DFT results

| compound | symmetry | method | result |
|---|---|---|---|
| orthorhombic FeZr | Cmcm | r2SCAN | D_calc 6.97 g cm⁻³; formation energy ΔE_cp relative to the most competing phases 171 meV/atom; cohesive energy E_c 5.16 eV per atom; electronic density of states at the Fermi level N(E_F) 0.94 per eV per atom |
| triclinic RhAl2O5 | P-1 | r2SCAN | D_calc 4.77 g cm⁻³; formation energy ΔE_cp relative to the most competing phases 141 meV/atom; cohesive energy E_c 5.64 eV per atom |
| orthorhombic NiTaAs | Pnma | r2SCAN | D_calc 12.41 g cm⁻³; formation energy ΔE_cp relative to the most competing phases 36 meV/atom; cohesive energy E_c 5.61 eV per atom; electronic density of states at the Fermi level N(E_F) 0.12 per eV per atom |
| monoclinic TiAl2AuS5 | C2/m | r²SCAN+rVV10 | D_calc 4.21 g cm⁻³; formation energy ΔE_cp relative to the most competing phases 248 meV/atom; cohesive energy E_c 4.47 eV per atom; electronic density of states at the Fermi level N(E_F) 0.11 per eV per atom |
| orthorhombic IrCoTi4 | Cmmm | r2SCAN | D_calc 8.19 g cm⁻³; formation energy ΔE_cp relative to the most competing phases 13 meV/atom; cohesive energy E_c 5.63 eV per atom; electronic density of states at the Fermi level N(E_F) 0.64 per eV per atom |
| orthorhombic Mn2ZnSiS5 | Cmm2 | r2SCAN | D_calc 3.13 g cm⁻³; formation energy ΔE_cp relative to the most competing phases 11 meV/atom; cohesive energy E_c 4.00 eV per atom |
| rhombohedral SiB2CS2 | R-3m | r²SCAN+rVV10 | D_calc 2.73 g cm⁻³; formation energy ΔE_cp relative to the most competing phases 55 meV/atom; cohesive energy E_c 5.61 eV per atom |
| La2NiRuO6 | P21/c | r2SCAN | D_calc 7.23 g cm⁻³; formation energy ΔE_cp relative to the most competing phases -22 meV/atom; cohesive energy E_c 6.10 eV per atom |
| monoclinic WNa4Se4S | P21/c | r²SCAN+rVV10 | D_calc 3.74 g cm⁻³; formation energy ΔE_cp relative to the most competing phases 62 meV/atom; cohesive energy E_c 3.62 eV per atom |
| rhombohedral Sn3MgAs2Br2 | R3m | r²SCAN+rVV10 | D_calc 5.36 g cm⁻³; formation energy ΔE_cp relative to the most competing phases 153 meV/atom; cohesive energy E_c 3.20 eV per atom; electronic density of states at the Fermi level N(E_F) 0.11 per eV per atom |
| triclinic FeCoHoCl7 | P-1 | r²SCAN+U+rVV10 | D_calc 3.95 g cm⁻³; formation energy ΔE_cp relative to the most competing phases -1 meV/atom |
| CaPbMgSnTe4 | Pmmm | r²SCAN+rVV10 | D_calc 5.98 g cm⁻³; formation energy ΔE_cp relative to the most competing phases 53 meV/atom; cohesive energy E_c 3.46 eV per atom; electronic density of states at the Fermi level N(E_F) 0.01 per eV per atom |